Calculated properties

At the r2SCAN+rVV10 level, a single SnTe sheet adopting the SnS crystal structure (ε$_{armchair}$ = -2%, zigzag axis fixed, relaxed from a polar configuration) (remark: not checked against measurements) shows a shortest tin–tellurium distance for 5-coordinate tin of 2.90 Å and a longest Sn–Te contact around Sn in 5-fold coordination of 3.29 Å.